At the r2SCAN level, In8Al2P8BiSb in Pm, no. 6 (on the lattice of In8Al2As8BiSb) shows a mean distance to the closest neighbouring atom of 2.589 Å and an average nearest-neighbor distance at the 4-coordinate P site of 2.629 Å.